DFT results

compound; symmetry; method; result
AlCu; P4/mmm, no. 123; DFT-r2SCAN; resistivity times mean free path along worst axis 10.8 ×10⁻¹⁶ Ω m²
NbTa3; P4/mmm, no. 123; DFT-r2SCAN; resistivity times mean free path along worst axis 4.75 ×10⁻¹⁶ Ω m²
Ba2RhPdGe; P4/nmm; DFT-r2SCAN; resistivity times mean free path along worst axis 131 ×10⁻¹⁶ Ω m²
Hf3Ir2Si3; Cmcm, no. 63; DFT-r2SCAN; resistivity times mean free path along worst axis 19.1 ×10⁻¹⁶ Ω m²
Ca2Ga4IrPd3; P-4m2, no. 115; DFT-r2SCAN; resistivity times mean free path along worst axis 21.3 ×10⁻¹⁶ Ω m²
NiS4Ti2; C2/m, no. 12; DFT-r2SCAN; "resistivity times mean free path along worst axis 40.9 ×10⁻¹⁶ Ω m²; spin polarisation of current -21 %"
Sc2RuGa; P4/mmm; DFT-r2SCAN; resistivity times mean free path along worst axis 17.6 ×10⁻¹⁶ Ω m²
RuSb2Y6; P-62m, no. 189; r²SCAN+rVV10; "resistivity times mean free path along worst axis 59.5 ×10⁻¹⁶ Ω m²; spin polarisation of current 33 %"
Ga3PdRu2; Cmmm, no. 65; DFT-r2SCAN; resistivity times mean free path along worst axis 24.1 ×10⁻¹⁶ Ω m²
SrAuGe; P-6m2; DFT-r2SCAN; resistivity times mean free path along worst axis 18.1 ×10⁻¹⁶ Ω m²
Au5Sr4Zn2; P2/m, no. 10; DFT-r2SCAN; resistivity times mean free path along worst axis 22.9 ×10⁻¹⁶ Ω m²
Ta5W4Zn; P4/mmm, no. 123; DFT-r2SCAN; resistivity times mean free path along worst axis 32.0 ×10⁻¹⁶ Ω m²